Calculated properties

Q: What does PET-MAD-S 1.6 (machine-learned potential) give for Al2PSb [Pmc21]?
A: The formation energy from the elements is -0.43 eV per atom.

Task: estimate the PBEsol result for Cu2Se3 [Immm].
Answer: formation energy from the elements 0.05 eV per atom

Task: estimate the r2SCANh result for RbY2TlSe4 [P-6m2] (+2% isotropic strain within the (11-20) plane).
Answer: calculated direct band gap 3.618 eV

Task: estimate the GAM result for Al3InS4F4 [P3m1].
Answer: electron band mass 0.38 m_0

Task: estimate the SevenNet-l3i5 (machine-learned potential) result for Ru2PtAl3 [P4/mmm].
Answer: G_VRH 58.11 GPa, isotropic Young's modulus in the Voigt–Reuss–Hill (VRH) scheme 159.2 GPa, elastic modulus C11 292.6 GPa, elastic modulus C12 169.9 GPa, elastic modulus C13 158.6 GPa and elastic modulus C33 280.4 GPa

Task: estimate the v2-sregTM result for Cr3B4 [Immm] (-1.6% uniaxial strain along [001]).
Answer: calculated bandgap 0.00 eV
As measured, unstrained Cr3B4 (Immm) has a band gap of 0 eV (metallic, no gap).

Task: estimate the r²SCAN result for Cr2Ru [P-3m1] (remark: doubtful).
Answer: net magnetic moment μ 0.70 μB per atom

Q: What does HISS give for Ir2Co3PtAl2 [Pmmm] (-1% isotropic strain within the (001) plane)?
A: The calculated bandgap is 0.00 eV.

Task: estimate the optPBE-vdW result for V2AlO6 [C2/m].
Answer: calculated bandgap 0.00 eV

Q: What does r2SCAN+D3(BJ) give for C9H9NO2 [P-1] (+1.2% biaxial strain in the (001) plane)?
A: The calculated direct band gap is 3.208 eV.

Q: What does HSE06 give for Pd2CuSn4 [R-3m] (+1% isotropic strain within the (11-20) plane)?
A: The calculated bandgap is 0.00 eV.

Task: estimate the AM05 result for Cd2SiTe4 [I-42m] (remark: doubtful).
Answer: harmonic mean of the directional hole effective masses 0.539 m_0